Simulation summary

[HSE] AlGaPSb [P-4m2], neutral P antisite on the Ga site, 32-atom supercell (remark: doubtful): total spin moment ms of the cell = 0.252 Bohr magnetons, maximum atom-resolved spin moment = 0.045 Bohr magnetons
[r2SCAN+rVV10] Al2InSc3N6 [Pm], Pb on the Sc site (site 2 of 3), 1 in every 12 substituted: total spin moment ms of the cell = 1 Bohr magnetons, maximum atom-resolved spin moment = 0.182 Bohr magnetons